crystal, system, theory, remark, Hill bulk modulus [GPa], Hill shear modulus [GPa]
polar orthorhombic (Pca21) ZrO2 with Al on 6.25% of the cation sites and compensating vacancies on 1.56% of the O sites, "stress-free, one quasi-random Zr30Al2O63 cell", HSE06, not checked against measurements, 192, 85